When Nb-site Ga (Ga_Nb) in hexagonal niobium disilicide (NbSi₂) [#180] (chemical-potential range limited by precipitation of the pure elements or by vacancies forming spontaneously, without other compounds as competing phases) is calculated with PBEsol on r2SCAN geometries (remark: not checked against measurements), the solution energy (Nb-rich, Ga from bulk Ga) is 4.08 eV and the solution energy (Si-rich, Ga from bulk Ga) is 2.10 eV. When the etch step (*O)2SiF2 + CF3(g) → (*O)SiF2• + *OCF3 (CF3• breaking the Si-O back bond, from the O side; once the site has reacted with 1 HF) on amorphous-phase SiO₂, θ(F) = 4.1 nm⁻² (starting geometry around one Si atom: Si-F bonds of 1.56 and 1.57 Å, Si-O bonds of 1.60 and 1.60 Å, in a cell of 1.45 nm²) is calculated with transition-state theory on ωB97M-V//r2SCAN+rVV10 (remark: r2SCAN+rVV10 missed its lab check on barriers; a structure isn't fully relaxed; one patch of a glass that a learned potential made; one site of one small amorphous model; semilocal DFT tends to lower or remove radicals' barriers; the surface is metastable, as it has a lower form), the log10 of the rate of crossing the barrier in s⁻¹ (from the gas at 1 Torr, per free site, 25 °C) is -56.0, the log10 of the rate of crossing the barrier in s⁻¹ (from the gas at 1 Torr, per free site, 250 °C) is -31.3 and the log10 of the rate of crossing the barrier in s⁻¹ (from the gas at 1 Torr, per free site, 600 °C) is -17.9. When one chlorine atom introduced into the amorphous Ru₇₀Ta₃₀ structure (in one cell, at the highest saddle of the easiest endless path, with nearby atoms Ru 2.29, Ru 2.37, Ta 2.38, Ta 2.42, Ru 2.48, Ru 2.68, Ta 3.01 Å away, without zero-point energy) is calculated with r2SCAN (remark: not checked against measurements; for H in metallic glasses such barriers are mostly above the measured ones; a learned potential made the glass), the activation energy of permeation (per atom, from Cl2 gas) is 2.75 eV and the activation energy of diffusion is 2.28 eV. When the band of the Si-Si stretch of SiH3 bonded to Si (mixed with the motion of the slab's own bonds; one mode per cell) at the reacting site after the step Si2H6(g) → Si2H5* + H* (at the two atoms of one dimer (bare Si and bare Si)) on clean Si0.25Ge0.75(001)-2×1 (2.5 nm² cell) is calculated with rev-vdW-DF2 (remark: not checked against measurements; the product may have lower forms), the infrared intensity (per cell, field normal to the surface) is 0.0 km/mol. When the reaction H2O* → OH* + H* on Ir(211) precovered with 1.8 CH2CHCH2 per nm² (1.09 nm² cell) is calculated with optB88-vdW//rev-vdW-DF2 (remark: the same calculation in rev-vdW-DF2 missed its lab check on clean surfaces' barriers; any barrier to entering the layer is left out), the energy of the transition state relative to the gas-phase reactant is -0.09 eV. We ran PBEsol on r2SCAN+rVV10 geometries on a wurtzite Al₀.₆₇Sc₀.₃₃N(0001) capacitor with short-circuited Mo(110) electrodes (8 cation planes thick, ordered alloy with zigzag chains of the rarer cation, bcc Mo strained to fit the film, abrupt single-domain model, polarized from bottom to top, with one N vacancy in the outermost layer at the bottom interface, one per 83 Å², neutral cell) (remark: not checked against measurements) and found that its vacancy formation energy (relative to N2 at 0 K, uncorrected) is 2.25 eV. When an O atom (bonded to 2 Ga and 1 Zn; 2.94 Å from the defect) at interstitial H (charge -1; as a hydroxyl; nearest metals Ga at 2.5 Å, Zn at 2.5 Å, Zn at 2.5 Å, Zn at 2.6 Å and Ga at 2.7 Å) in a-GaZnO (Ga:Zn = 2:1) is calculated with r2SCAN (remark: not checked against measurements; a learned potential made the glass; metals trap two of the electrons; includes a lasting rearrangement of the glass; without the cell's charged background, about 0.2 eV higher per unit of positive charge; with the core hole its sign may differ), the initial-state O 1s binding-energy shift (relative to its element's mean in the defect-free film) is 0.25 eV and the initial-state O 1s binding-energy shift (relative to the same atom without the defect) is 0.00 eV. When the intermediate in the aqueous cleavage of the Si-O bond of Si(C6H5)(OH)2-OSiH3 (a cluster model of a low-k film or a silane's monolayer) by acid hydrolysis with H3O⁺ (3 further explicit waters, etchant at 1 mol/L, associative path; at this point: adduct) is calculated with B3LYP-D4/C-PCM, the Si-O distance (bond to the leaving group) is 1.869 Å.